{"compound": "MgGe2O5", "space_group": "P-1, no. 2", "system": "at 600 K", "method": "r²SCAN", "third-order force as a percentage of the second-order force for classical thermal displacements": 19, "Γ_4ph as a percentage of Γ_total for heat-carrying phonons": 11, "percentage of κ_lat carried by phonon coherences": 19}
{"compound": "NaYNiWO6", "space_group": "P21, no. 4", "method": "r2SCAN+U and HSE06", "largest longitudinal piezoelectric stress constant [C m⁻²]": 0.67, "maximum longitudinal piezoelectric strain coefficient [pC/N]": 3.2, "largest piezoelectric shear constant d [pC/N]": 6.8, "absolute value of the hydrostatic piezoelectric modulus d_h [pC/N]": 3.1, "maximum g_33 over all directions [mV m/N]": 23.5, "maximum k_t² [%]": 1.3}